Calculated properties

At the r²SCAN+rVV10 level, the reaction O-H* + SiH(NMe2)3 → O-SiH(NMe2)2* + HNMe2 (first ligand exchange) on hydroxylated monoclinic ZrO2(-111), with 4.5 bridging OH per nm² (1.33 nm² cell) (remark: this method missed its lab check on barriers; the path ends above the lowest product, and the step's own rise may be far lower) shows an overall activation energy, largest rise from any state to a later one, with desorption included of 0.58 eV.
According to rev-vdW-DF2//r²SCAN+rVV10, the etch step *RuOCl + *Cl → RuOCl2(g) (the Ru is an adatom, and takes Cl from the terrace) on (10-10) surface of ruthenium carrying 6.5 Cl per nm² on the terrace (simulation cell with a 0.92 nm² cross-section parallel to the surface) (remark: not checked against measurements; its electronic state is in doubt; r2SCAN+rVV10's magnetism here may be an artefact; the open-shell product is less sure; the saddle may be that of another motion) has an overall energy barrier, desorption included (largest energy rise from any state to any later state) of 5.24 eV.
At the rev-vdW-DF2 level, F diffusion into the Si-terminated NiSi2(111) surface (F overlayer of areal density 5.9 nm⁻² (3 atoms per cell), most weakly held atom penetrating from its optimal site no more than 2.58 Å beneath the surface to its optimal site 2.58 to 5.16 Å beneath it, remainder left adsorbed) (remark: not checked against measurements; a whole plane shifted sideways, so it may depend on the slab's size) shows an E_a (overall, without ZPE) of 0.90 eV, a ZPE correction to the activation energy of -0.01 eV and an attempt frequency at 300 °C of 3.2e+12 s⁻¹.
According to HSE06-D3(BJ)//r²SCAN+rVV10, the etch step *AlF + *O + HF(g) + HF(g) → *AlF-F + *O-H + HF(g) (HF splitting its H-F bond over AlF and O, with a second HF as the proton's relay) on amorphous Al2O3 with an areal fluorine density of 7.2 atoms/nm² (site of one Al bound at the start to F at 1.78 Å plus O at 1.80, 1.88, 1.88 and 1.88 Å, in a 1.11 nm² cell) (remark: not checked against measurements; a better way to the gas may need less; a higher saddle may lie on the way; a lower path may exist; one patch of a glass that a learned potential made; one site of one small amorphous model; the surface is metastable, as it has a lower form) has an overall activation energy (maximum energy rise from any state to any later state, desorption included) of 1.04 eV.
According to BEEF-vdW on rescaled rev-vdW-DF2 geometries, inward diffusion of N at the Pt(111) surface (the most weakly bound atom of an adsorbed layer of 10.6 N atoms/nm² (5 per cell), with the others left on the surface, from its most stable site on the surface to that up to 2.15 Å deep) (remark: not checked against measurements; metastable, as a structure with two adatoms bonded lies lower) has an E_a (overall, without ZPE) of 1.45 eV.
According to r²SCAN+rVV10, the reaction O-H* + ZrCp(NMe2)3 → O-Zr(C5H5)(NMe2)2* + HNMe2 (first ligand exchange) on hydroxylated hexagonal La2O3(0001), with 10.0 OH per nm² (1.20 nm² cell) (remark: this method missed its lab check on barriers; the path ends above the lowest product, and the step's own rise may be far lower) has an overall activation energy, largest rise from any state to a later one, with desorption included of 0.54 eV.
At the r²SCAN+rVV10 level, the etch step *OH + *OH → *O + H2O(g) (H2O forming from OH and a neighbouring OH; once the site has reacted with 2 HF) on bare rutile SnO2(110) (1.29 nm² cell) (remark: not checked against measurements; a better way to the gas may need less; sensitive to the slab's thickness; the initial surface may have a lower form) shows an overall activation energy (maximum energy rise from any state to any later state, desorption included) of 3.75 eV.
At the HSE06-D3(BJ)//r²SCAN+rVV10 level, the reaction O-GeI3* + H → O-GeI2* + HI (ligand's removal by a hydrogen atom; following O-H* + GeI4 → O-GeI3* + HI; the grafted Ge is bonded to one O of the surface) on SiO2(101) (α-cristobalite, 4.9 single silanols/nm²) (calculated in a cell of 1.63 square nanometers) (remark: not checked against measurements; no saddle was found) shows an overall activation energy (maximum energy increase from any state to any later state, including desorption) of 0.44 eV.
According to rev-vdW-DF2, migration of atomic nitrogen out toward the stepped (211) face of rhodium (N coverage 1.4 nm⁻², lowest-energy subsurface site (depth ≤ 2.15 Å) → lowest-energy adsorption site) (remark: this method missed its lab check) has an E_a (overall, without ZPE) of 0.20 eV, a ZPE correction to the activation energy of -0.03 eV and an attempt frequency at 300 °C of 7.9e+12 s⁻¹.
At the rev-vdW-DF2//r²SCAN+rVV10 level, the ligand transfer F* + AlCl(CH3)2 → CH3* + AlFCl(CH3), which hands CH3 to a top Hf atom (originally bonded to 5 F and 3 O) on fluorine-terminated m-HfO2(-111) with a F surface density of 18.3 nm⁻² (simulation cell with a 1.31 nm² cross-section parallel to the surface) (remark: r2SCAN+rVV10 missed its lab check on barriers; a higher saddle may lie on the way; a more strongly bound state lies off this path; other bonds change too; the barrier may be largely the molecule's release from another site; the starting site has a lower form; the surface is metastable, as it has a lower form) shows an overall energy barrier, desorption included (largest energy rise from any state to any later state) of 1.55 eV.
According to BEEF-vdW on rescaled rev-vdW-DF2 geometries, near-surface outward diffusion of atomic H in the Sc-terminated ScSi(010) slab (axes c < a < b, the most weakly bound atom of an adsorbed layer of 10.3 H atoms/nm² (6 per cell), with the others left on the surface, from its most stable site up to 2.15 Å deep to that on the surface) (remark: not checked against measurements) has an E_a (overall, without ZPE) of 0.41 eV.
At the BEEF-vdW on rescaled rev-vdW-DF2 geometries level, F in-diffusion at Si/Ti-terminated Ti5Si3(0001) (F overlayer of areal density 4.2 nm⁻² (2 atoms per cell), most weakly held atom penetrating from its optimal site no more than 2.15 Å beneath the surface to its optimal site 2.15 to 4.3 Å beneath it, remainder left adsorbed) (remark: not checked against measurements; run without spin, though it may be magnetic) shows an E_a (overall, without ZPE) of 1.58 eV.
According to ωB97M-V//r²SCAN+rVV10, the ligand transfer F* + SiCl4 → Cl* + SiFCl3, which hands Cl to a top Zr atom (originally bonded to 6 F; already with 2 Cl in place of as many F) on β-phase ZrF4(100) (simulation cell with a 1.54 nm² cross-section parallel to the surface) (remark: r2SCAN+rVV10 missed its lab check on barriers; includes a rearrangement after desorption) has an overall energy barrier, desorption included (largest energy rise from any state to any later state) of 1.60 eV.
At the HSE06-D3(BJ)//r²SCAN+rVV10 level, the reaction O-H* + Ti(OiPr)4 → O-Ti(OiPr)3* + iPrOH (first ligand exchange) on hydroxylated ZnO(10-10) (wurtzite) with 3.0 terminal OH, 3.0 bridging OH and 3.0 H2O per square nanometre (cell cross-section 1.34 nm² parallel to the surface) (remark: r2SCAN+rVV10 missed its lab check on barriers; the path ends above the lowest product, and the step's own rise may be far lower) shows an overall activation energy, largest rise from any state to a later one, with desorption included of 1.43 eV.
At the r²SCAN+rVV10 level, the etch step *Ru + *F → RuF(g) (the Ru is an adatom, and takes F from the terrace) on RuAl(110) with 1.0 F per nm² on its terrace (1.00 nm² cell) (remark: not checked against measurements; its electronic state is in doubt; r2SCAN+rVV10's magnetism here may be an artefact; the open-shell product is less sure) shows an overall energy barrier, desorption included (largest energy rise from any state to any later state) of 5.61 eV.
According to rev-vdW-DF2, inward diffusion of F at the Si-terminated tetragonal MoSi2(112) surface (the most weakly bound atom of an adsorbed layer of 9.7 F atoms/nm² (8 per cell), with the others left on the surface, from its most stable site up to 2.15 Å deep to that 2.15 to 4.3 Å deep) (remark: not checked against measurements; a whole plane shifted sideways, so it may depend on the slab's size; a lower route may have been missed) has an E_a (overall, without ZPE) of 1.23 eV, a ZPE correction to the activation energy of -0.01 eV and an attempt frequency at 300 °C of 4.9e+12 s⁻¹.
At the HSE06-D3(BJ)//r²SCAN+rVV10 level, the ligand transfer F* + SiF3Cl → Cl* + SiF4, which hands Cl to a top Ga atom (originally bonded to 3 F and 2 O) on fluorinated β-Ga2O3(010), with 11.6 F per nm² (1.37 nm² cell) (remark: r2SCAN+rVV10 missed its lab check on barriers; a more strongly bound state lies off this path; includes a rearrangement after desorption; the barrier may be largely the molecule's release from another site; the surface is metastable, as it has a lower form) shows an overall energy barrier, desorption included (largest energy rise from any state to any later state) of 0.48 eV.
At the HSE06-D3(BJ)//r²SCAN+rVV10 with a ωB97M-V cluster correction level, the etch step (*Ge)GeF3 + HF(g) + H2O(g) → *GeH + GeF4(g) + H2O(g) (HF breaking the last Ge-Ge back bond, with H2O as the proton's relay; once the site has reacted with 2 HF) on Ge(111), with one H on each top Ge atom (1.25 nm² cell) (remark: r2SCAN+rVV10 missed its lab check on barriers; a barrierless path may exist; a better way to the gas may need less; a lower path may exist; other bonds change too; the product probably lies well above its usual form) shows an overall activation energy (maximum energy rise from any state to any later state, desorption included) of 2.33 eV.